DFT results

Q: What does ωB97M-V//r²SCAN+rVV10 give for tetrakis(ethylmethylamido)hafnium adsorbed on a full inhibitor layer of bis(dimethylamino)dimethylsilane (bound by SiMe2(NMe2)2 + H* → SiC4H12N* + C2H7N; 2.1 per nm²), less one molecule per cell, on amorphous SiO₂ surface with an OH density of 4.1 nm⁻² (1.45 nm² cell) (remark: not checked against measurements; one patch of a glass that a learned potential made; the reference layer relaxed to a lower form; the slab has a lower form)?
A: The ΔE_ads for the molecularly adsorbed state (negative = stable) is -1.00 eV.

Q: What does rev-vdW-DF2//r²SCAN+rVV10 give for iodoethane adsorbed on clean copper (111) surface (0.88 nm² cell) (remark: this method missed its lab check on desorption)?
A: The ΔE_ads for the molecularly adsorbed state (negative = stable) is -0.66 eV.

Q: What does r²SCAN+rVV10 give for MoO2Cl2 adsorbed on a full inhibitor layer of butanethiol (bound by BuSH + OH* → C4H9S* + H2O; 3.0 per nm²), less one molecule per cell, on hydroxylated m-ZrO₂(1̄11) surface (4.5 bridging OH/nm²) (1.33 nm² cell) (remark: not checked against measurements)?
A: The ΔE_ads for the molecularly adsorbed state (negative = stable) is -2.38 eV.

Q: What does ωB97M-V//r²SCAN+rVV10 give for dichlorobis(cyclopentadienyl)hafnium adsorbed on amorphous Al2O3 with 7.2 OH per nm² (1.11 nm² cell) (remark: not checked against measurements; one patch of a glass that a learned potential made; the slab has a lower form)?
A: The ΔE_ads for the molecularly adsorbed state (negative = stable) is -1.53 eV.

Task: estimate the r²SCAN+rVV10 result for trimethylaluminium adsorbed on clean ruthenium (0001) surface (1.01 nm² cell).
Answer: ΔE_ads for the molecularly adsorbed state (negative = stable) -2.29 eV

Q: What does r²SCAN+rVV10 give for (cyclopentadienyl)tris(dimethylamido)hafnium adsorbed on a full inhibitor layer of acetylacetone (enol) (bound by Hacac + OH* → C5H7O2* + H2O; 3.3 per nm²) on amorphous HfO2 with 6.7 OH per nm² (1.19 nm² cell) (remark: not checked against measurements; one patch of a glass that a learned potential made)?
A: The ΔE_ads for the molecularly adsorbed state (negative = stable) is -0.73 eV.

Task: estimate the HSE06-D3(BJ)//r²SCAN+rVV10 result for MoO2Cl2 adsorbed on a full inhibitor layer of butylphosphonic acid (bound by BuPO3H2 + OH* → PC4H10O3* + H2O; 4.7 per nm²) on amorphous Ta₂O₅ surface with an OH density of 4.7 nm⁻² (1.27 nm² cell) (remark: not checked against measurements; one patch of a glass that a learned potential made; the slab has a lower form).
Answer: ΔE_ads for the molecularly adsorbed state (negative = stable) -0.58 eV

Task: estimate the r²SCAN+rVV10 result for tetrakis(dimethylamido)hafnium adsorbed on (0001) surface of β-Si₃N₄ with 6.0 OH and 6.0 NH groups per square nanometre (1.50 nm² cell) (remark: not checked against measurements; the slab has a lower form).
Answer: ΔE_ads for the molecularly adsorbed state (negative = stable) -1.04 eV

Task: estimate the r²SCAN+rVV10 result for HfCl4 adsorbed on a full inhibitor layer of acetylacetone (enol) (bound by Hacac → C5H7O2* + ½ H2; 2.7 per nm²), less one molecule per cell, on bare W(110) (1.48 nm² cell) (remark: not checked against measurements).
Answer: ΔE_ads for the molecularly adsorbed state (negative = stable) -3.00 eV

Q: What does rev-vdW-DF2//r²SCAN+rVV10 give for diethylzinc adsorbed on a full inhibitor layer of aniline (bound by aniline → C6H6N* + ½ H2; 2.6 per nm²) on clean molybdenum (110) surface (1.54 nm² cell) (remark: not checked against measurements; its electronic state is in doubt)?
A: The ΔE_ads for the molecularly adsorbed state (negative = stable) is -0.53 eV.

Q: What does rev-vdW-DF2//r²SCAN+rVV10 give for bis(tert-butylimido)bis(dimethylamido)molybdenum adsorbed on a full inhibitor layer of ethanol (bound by EtOH → C2H5O* + ½ H2; 6.7 per nm²) on bare TiN(100) surface (1.78 nm² cell) (remark: not checked against measurements)?
A: The ΔE_ads for the molecularly adsorbed state (negative = stable) is -0.56 eV.

Task: estimate the rev-vdW-DF2//r²SCAN+rVV10 result for tetrakis(dimethylamido)hafnium adsorbed on a full inhibitor layer of butanal (bound by butanal → C4H7O* + H*; 3.8 per nm²) on bare C54 TiSi₂(001) surface (1.57 nm² cell) (remark: not checked against measurements; the inhibitors move aside, over an unknown barrier; the slab has a lower form).
Answer: ΔE_ads for the molecularly adsorbed state (negative = stable) -0.88 eV

Q: What does RPBE//r²SCAN+rVV10 give for H2O adsorbed on a full inhibitor layer of bis(dimethylamino)dimethylsilane (bound by SiMe2(NMe2)2 → SiC6H17N2* + ½ H2; 0.7 per nm²) on clean cobalt (0001) surface (1.47 nm² cell) (remark: r2SCAN+rVV10 missed its lab check on layers' densities and losses)?
A: The ΔE_ads for the molecularly adsorbed state (negative = stable) is 0.02 eV.

Q: What does HSE06-D3(BJ)//r²SCAN+rVV10 give for tricarbonyl(trimethylenemethane)ruthenium adsorbed on a full inhibitor layer of 3-hexyne (bound by hexyne + H* → C6H11*; 2.7 per nm²), less one molecule per cell, on amorphous TiO2 with 4.1 OH per nm² (1.46 nm² cell) (remark: not checked against measurements; one patch of a glass that a learned potential made)?
A: The ΔE_ads for the molecularly adsorbed state (negative = stable) is -0.74 eV.